Calculated properties

crystal  case  functional  remark  fluorine–host closest-approach distance [Å]  nearest-neighbour count of F
an extra F atom in amorphous Ru80P20  mean over cells, at the most stable site  DFT (r2SCAN)  a most stable site has a host atom moved to another place, and a lower one may have been missed; a learned potential made the glass  2.12  4.3